Formula & Space group & Case & Method & Remark & Result \\
\hline
AlPdMg4 & No. 97 & (100) face, d_slab = 10.1 Å & HSE06 hybrid DFT & doubtful: it includes the strain energy of another functional's geometry & surface energy γ 0.93 J/m2 \\
Sc5As3Se3 & No. 25 & - & DFT (PBEsol) & - & Hill shear modulus 4.24 GPa; polycrystalline Young's modulus (Hill) 12.07 GPa; maximum phonon frequency at Γ (simulation cell) 319.7 cm⁻¹; VRH Poisson's ratio 0.424; polycrystalline P-wave velocity 2.996 km/s; isotropic aggregate VS 1.085 km/s \\
Ag2Au2Sr & No. 139 & (100) face, d_slab = 8.3 Å & SevenNet-l3i5 (machine-learned potential) & - & surface energy γ 0.65 J/m2 \\
Cd4SSe2Te & No. 28 & point defect Te_Se^{×} (site 2 of 2), 32-atom supercell, referenced to the pure elements & HSE06 hybrid DFT & - & ΔEf 0.41 eV \\
TaTe3 & P21/m & neutral Ta vacancy (site 1 of 2), 32-atom cell, Ta-rich & r2SCAN+D3(BJ)-ATM & doubtful: it includes the strain energy of another functional's geometry & ΔEf 2.63 eV \\
TaWMo2S8 & Pm & neutral Mo-on-S antisite (site 5 of 8), 24-atom cell, from the pure elements & rVV10 & - & ΔEf 4.66 eV \\
MoBaF6 & - & (11-20)-cut slab, film thickness ~11 Å, plane indexed on the ordered lattice, Cl replacing the outermost F atoms & HISS & - & magnetization M 0.25 Bohr magnetons per atom \\
Na3FeF6 & P21/c & neutral F vacancy (site 1 of 3), 40-atom cell & r2SCAN+rVV10 & - & cell spin magnetic moment 19 μ_B; maximum site-projected spin moment 4.108 μ_B \\